Computed values

Formula	Symmetry	System	Method	Remark	Result
InAl3P4	P-43m	Br on P's site, an ordered alloy	HSE06 hybrid DFT	may be too deep; a charge may not be stable; the host's gap may be too narrow; a less sure level	(+2/+1) CTL above the VBM 1.91 eV; (+2/+1) CTL below the CBM 0.49 eV; (+1/0) CTL above the VBM 1.99 eV; donor ionization energy (+1/0) 0.42 eV
an extra Zn atom in amorphous SrTiO3	-	mean over cells' lowest sites	PBEsol on r2SCAN geometries	not checked against measurements; a learned potential made the glass; a charge between them is left out, as it didn't stay on the guest	(+2/0) CTL above the VBM 2.73 eV
MgZn₇Se₈ (magnesium zinc selenide)	F4̄3m	substitutional Si impurity at the Zn site, ordered alloy, 24g site, CN = 4 (Se), mean bond 2.46 Å	HSE06 hybrid DFT	the host's gap may be too narrow	(+2/0) CTL above the VBM 1.79 eV; (+2/0) CTL below the CBM 0.70 eV
Cl adatom on the Se side of free-standing monolayer Janus 2H-WSSe	-	-	rev-vdW-DF2	its spin or shape changed in this method; such values missed their lab check	acceptor ionization energy (0/-1) 0.55 eV; (0/-1) CTL below the CBM 1.20 eV; vacuum-referenced (0/-1) charge transition level -5.09 eV